DFT results

When SiF2 adsorbed on bare Mo(110) (coverage 0.89 per nm², intact) is calculated with rev-vdW-DF2, the min. d(Si–Mo), adsorbate Si to surface Mo is 2.46 angstrom.